Computed values

WMoF6 in P2/c by r2SCAN+U -> largest local moment 1.75 μB, magnetic polarization J 0.00 T, energy of the lowest non-ferromagnetic order relative to the ferromagnetic state -12 meV per magnetic atom
cubic La<sub>2</sub>BaO<sub>4</sub> in Fd-3m, #227 by HSE -> net magnetization 0.00 μB per atom